Simulation summary

* cyclo[CCCH₂CH₂CH(O)CHCH₂CH₂]* + O* → cyclo[CCCH₂CH₂CCH(O)CH₂CH₂]* + OH* on Ir(211): r2SCAN+rVV10//rev-vdW-DF2 (remark: the same calculation in rev-vdW-DF2 missed its lab check; a lower path, on which other bonds change too, may exist; a much lower path may exist) E_a relative to separately adsorbed reactants 2.57 eV
* surface decomposition of SiF₂I* to SiFI* + F* on the Si termination of NbSi₂(10-12): rev-vdW-DF2 Si-F bond length in the transition state (breaking bond) 2.27 Å, absolute value of the transition-state imaginary frequency, frozen slab 127 cm-1, net QTAIM charge on the adsorbate in the transition state -0.88 e, change in forward activation energy on including zero-point energy -0.03 eV
* (Y, Ta) co-doped monoclinic HfO₂ (P21/c) with 12.5% Y and 12.5% Ta on the cation sites, no applied stress, one SQS realization with cell contents Hf₂₄Y₄Ta₄O₆₄: r2SCAN+rVV10 density 9.590 g/cm³, effective polar vibrational mode frequency 336 cm-1
* 3-hexyne adsorbed on Co(0001), with a full layer of H in fcc hollows, non-dissociative adsorption, θ = 1.19 nm⁻²: r2SCAN+rVV10 (remark: at best metastable, as a reacted form is lower in r2SCAN+rVV10) slab deformation energy 1.35 eV, distortion energy of the adsorbate, E_dist,ads 2.72 eV, E_int between the deformed adsorbate and surface -4.72 eV, E_ads,nl (nonlocal dispersion part of the adsorption energy) -0.63 eV